First-principles data

An O atom (bonded to 2 In and 2 Zn at 1.99 to 2.18 Å) in amorphous In-Ga-Zn oxide (In:Ga:Zn = 2:1:1) (defect-free, quenched sample 5) was studied in LAK on r2SCAN geometries (remark: such values missed their lab check; a learned potential made the glass), where its nuclear quadrupole coupling constant C_Q of ¹⁷O equals -1.54 MHz.

the gas-phase reaction HF + cyclo[NHSiH2NHSiH2] → NH2SiH2NHSiH2F (second reactant: a molecular model of a silazane ring of two Si; surface modeled: silicon nitride) was studied in PBE0-D3(BJ)//ωB97X-D3(BJ) (remark: not checked against measurements; a structure keeps a stray imaginary mode), where its molar reaction enthalpy Δ_rH at T = 298 K equals -173.7 kJ/mol.